Simulation summary

Compound; Space group; Method; Result
Sr3Bi2O; Cmcm; r2SCAN+rVV10; "second-order elastic constant C11 65.2 GPa; second-order elastic constant C12 26.4 GPa; second-order elastic constant C13 18.9 GPa; second-order elastic constant C22 88.1 GPa; second-order elastic constant C23 18.8 GPa; second-order elastic constant C33 71.0 GPa"
monoclinic YIn₃S₆; P2₁/m; r²SCAN; second-order elastic constant C46 1.7 GPa
rhombohedral Li₄TaNb₃O₁₂; R3; r²SCAN; "second-order elastic constant C11 214 GPa; second-order elastic constant C12 61.1 GPa; second-order elastic constant C13 72.3 GPa; second-order elastic constant C33 251 GPa; second-order elastic constant C44 66.0 GPa; second-order elastic constant C14 -8.1 GPa"
KNaCuSi4O10; P-1; r²SCAN; "second-order elastic constant C24 12.0 GPa; second-order elastic constant C25 5.9 GPa; second-order elastic constant C26 -4.1 GPa; second-order elastic constant C34 4.4 GPa; second-order elastic constant C35 15.3 GPa; second-order elastic constant C36 -4.3 GPa"
monoclinic Ba₃Au₂Ga₄; C2/m; r²SCAN; second-order elastic constant C46 -0.3 GPa
tetragonal BaLa₂Mg₃; P4/mmm; r²SCAN; "second-order elastic constant C11 36.2 GPa; second-order elastic constant C12 20.2 GPa; second-order elastic constant C13 22.2 GPa; second-order elastic constant C33 37.8 GPa; second-order elastic constant C44 26.7 GPa; second-order elastic constant C66 29.3 GPa"
monoclinic SnI₂O₆F₂; P2₁; r2SCAN+rVV10; "second-order elastic constant C44 15.6 GPa; second-order elastic constant C55 44.7 GPa; second-order elastic constant C66 13.0 GPa; second-order elastic constant C15 0.0 GPa; second-order elastic constant C25 -3.9 GPa; second-order elastic constant C35 21.0 GPa"
Ag3(PO4)2; P21/c; r²SCAN; "second-order elastic constant C44 20.3 GPa; second-order elastic constant C55 17.1 GPa; second-order elastic constant C66 38.2 GPa; second-order elastic constant C15 0.1 GPa; second-order elastic constant C25 -2.2 GPa; second-order elastic constant C35 5.6 GPa"
β-Gd₂B₄O₉; -; r²SCAN; "second-order elastic constant C45 -9.4 GPa; second-order elastic constant C46 -1.8 GPa; second-order elastic constant C56 -28.8 GPa"
rhombohedral Mg₂Co₃Ni; R-3m; r²SCAN; "second-order elastic constant C11 215 GPa; second-order elastic constant C12 92.0 GPa; second-order elastic constant C13 66.8 GPa; second-order elastic constant C33 226 GPa; second-order elastic constant C44 43.0 GPa; second-order elastic constant C14 2.7 GPa"
Ge5Se4S; C2/m; r²SCAN; second-order elastic constant C46 -18.7 GPa
La8Ir5Pt; I-4; r²SCAN; "second-order elastic constant C11 112 GPa; second-order elastic constant C12 48.6 GPa; second-order elastic constant C13 50.0 GPa; second-order elastic constant C33 113 GPa; second-order elastic constant C44 13.8 GPa; second-order elastic constant C66 12.8 GPa"
P2Te3O11; P21/c; r²SCAN; second-order elastic constant C46 -7.1 GPa
monoclinic BaScBi₂; C2/m; r2SCAN+rVV10; "second-order elastic constant C11 74.1 GPa; second-order elastic constant C12 27.8 GPa; second-order elastic constant C13 24.5 GPa; second-order elastic constant C22 61.1 GPa; second-order elastic constant C23 30.6 GPa; second-order elastic constant C33 49.9 GPa"
Sc3HfAl8; R3m; r²SCAN; "second-order elastic constant C11 219 GPa; second-order elastic constant C12 43.2 GPa; second-order elastic constant C13 48.0 GPa; second-order elastic constant C33 212 GPa; second-order elastic constant C44 91.0 GPa; second-order elastic constant C14 5.5 GPa"
tetragonal Sr₂GeN₂; P4₂/mbc; r²SCAN; "second-order elastic constant C11 132 GPa; second-order elastic constant C12 49.8 GPa; second-order elastic constant C13 35.0 GPa; second-order elastic constant C33 119 GPa; second-order elastic constant C44 35.4 GPa; second-order elastic constant C66 43.1 GPa"
BaCaN4; C2; r²SCAN; "second-order elastic constant C44 41.4 GPa; second-order elastic constant C55 38.0 GPa; second-order elastic constant C66 23.5 GPa; second-order elastic constant C15 -22.5 GPa; second-order elastic constant C25 6.6 GPa; second-order elastic constant C35 -4.1 GPa"
monoclinic Pt₅Ge; C2/m; r²SCAN; second-order elastic constant C46 -19.0 GPa
rhombohedral CaCuTi(PO₄)₃; R3c; r²SCAN; "second-order elastic constant C11 212 GPa; second-order elastic constant C12 88.5 GPa; second-order elastic constant C13 94.0 GPa; second-order elastic constant C33 209 GPa; second-order elastic constant C44 60.8 GPa; second-order elastic constant C14 -5.1 GPa"
Y8PtCu2; C2/m; r²SCAN; second-order elastic constant C46 4.0 GPa
rhombohedral BaMg₂(PO₄)₂; R-3; r²SCAN; second-order elastic constant C15 -4.4 GPa
rhombohedral K₂Sn(OH)₆ (potassium hexahydroxostannate); R-3; r²SCAN; "second-order elastic constant C11 57.6 GPa; second-order elastic constant C12 20.8 GPa; second-order elastic constant C13 34.1 GPa; second-order elastic constant C33 58.9 GPa; second-order elastic constant C44 26.2 GPa; second-order elastic constant C14 10.9 GPa"
monoclinic CaP₂; P2₁/c; r²SCAN; "second-order elastic constant C11 77.9 GPa; second-order elastic constant C12 19.5 GPa; second-order elastic constant C13 21.8 GPa; second-order elastic constant C22 74.9 GPa; second-order elastic constant C23 18.7 GPa; second-order elastic constant C33 74.3 GPa"
RbHS3; P21; r2SCAN+rVV10; "second-order elastic constant C11 22.7 GPa; second-order elastic constant C12 13.8 GPa; second-order elastic constant C13 10.2 GPa; second-order elastic constant C22 30.7 GPa; second-order elastic constant C23 7.4 GPa; second-order elastic constant C33 29.6 GPa"